AlN (P6₃mc), (10-10) cleavage through a layer of substitutional Ge on Al sites, WZ phase, Ge coverage of the plane 1.62 nm⁻² = 1 per 4 primitive surface cells, cell charge q = 0, interlayer distance at the cut 1.79 Å, both surfaces Al–N terminated
functional: DFT-r2SCAN
remark: not checked against measurements
change in rigid work of separation per Ge atom relative to the pure crystal: -2.83 eV
peak tensile stress in unrelaxed cleavage: 39.0 GPa
relative change in cohesive strength (peak traction) vs. the pure crystal: -12.5 %